Compound  Space group  Method  Remark  Highest optical phonon frequency at Γ [cm-1]
CuAuCa2  Fm-3m, #225  HSE06  without LO-TO splitting  204